formula; space group; system; method; a-axis lattice constant [Å]; cell length c [Å]; ⟨d⟩ from the doped site to its 4 NNs [Å]; lattice volume change on a per-atom basis [%]
HgZn₅SeTe₅; No. 156; Cu_Zn (site 2 of 5), 1 in 15; DFT-PBEsol; 4.247; 21.25; 2.505; -1.151